First-principles data

r2SCAN gives the Br–vacancy complex in platinum (Fm-3m) (vacancies in equilibrium, under 1 bar each of HBr and H2, if no compound forms) (remark: not checked against measurements; run without spin, though r2SCAN would give the crystal moments) a base-10 logarithm of the solid solubility of bromine at 100 °C in atoms per matrix atom of -49.9, a base-10 logarithm of the solid solubility of bromine at 400 °C in atoms per matrix atom of -29.3 and a base-10 logarithm of the solid solubility of bromine at 800 °C in atoms per matrix atom of -19.6.